Computed values

DFT-PBE run on orthorhombic MnP [Pnma] finished: longest P–X distance (X = first-shell neighbor) = 2.626 angstrom
DFT-PBE run on monoclinic Ga3AlP2As2 [Pm], -0.8% isotropic strain within the (001) plane finished: longest P–X distance (X = first-shell neighbor) = 2.394 angstrom, (001) out-of-plane strain = 0.434 %
DFT-PBE run on monoclinic NaCrP2S7 [C2], +1.2% isotropic strain within the (001) plane finished: longest P–X distance (X = first-shell neighbor) = 2.145 angstrom, (001) out-of-plane strain = -0.646 %
DFT-PBEsol run on NbPSe [Immm] finished: longest P–X distance (X = first-shell neighbor) = 2.575 angstrom
DFT-PBEsol run on MnP-type FeP [Pnma], +3% biaxial strain in the (010) plane finished: longest P–X distance (X = first-shell neighbor) = 2.625 angstrom, (010) out-of-plane strain = -2.608 %
DFT-PBE run on orthorhombic MgAgP [Pnma] finished: longest P–X distance (X = first-shell neighbor) = 2.989 angstrom
DFT-PBE run on monoclinic CsCrP2Se7 [C2], [100] axis strained uniaxially by +1% finished: longest P–X distance (X = first-shell neighbor) = 2.334 angstrom, ⟨ε_⊥⟩ = -0.298 %
DFT-PBEsol run on MnCoP [Pnma], -1.5% biaxial strain in the (100) plane finished: longest P–X distance (X = first-shell neighbor) = 2.467 angstrom, (100) out-of-plane strain = 1.492 %
DFT-PBEsol run on monoclinic Zn2Sn2P3As [C2], -1% isotropic strain within the (010) plane finished: longest P–X distance (X = first-shell neighbor) = 2.522 angstrom, (010) out-of-plane strain = 1.023 %